Formula  Symmetry  Functional  Result
monoclinic BiCoGeO<sub>5</sub>  P2<sub>1</sub>/c  r2SCAN+U+rVV10  calculated density 7.54 g/cm3
Mg3WP4  Pca21  r2SCAN+rVV10  calculated density 4.17 g/cm3; E<sub>compound</sub> − E<sub>competing</sub> phases 84 meV atom⁻¹; E<sub>coh</sub> per atom 4.09 eV per atom